First-principles data

- Pd5Cd2Tl (space group I4/mmm, #139), interstitial boron atom: r2SCAN E_b of one added B atom -0.26 eV, relaxation volume Ω_rel of an interstitial boron atom 10.4 Å^3, M_tot(host cell + one B atom) − M_tot(host cell) 0.00 Bohr magnetons
- Zr8C3N2 (space group C2/m, #12), interstitial boron atom: r2SCAN E_b of one added B atom 1.19 eV, relaxation volume Ω_rel of an interstitial boron atom 4.5 Å^3, M_tot(host cell + one B atom) − M_tot(host cell) 0.00 Bohr magnetons
- Ni4GaGe (space group Cmcm, #63), interstitial boron atom: r2SCAN E_b of one added B atom -0.33 eV, relaxation volume Ω_rel of an interstitial boron atom 5.4 Å^3, M_tot(host cell + one B atom) − M_tot(host cell) 0.00 Bohr magnetons
- Ge5Si11 (space group P1), interstitial B: r2SCAN (remark: with the framework broken) E_b of one added B atom -3.74 eV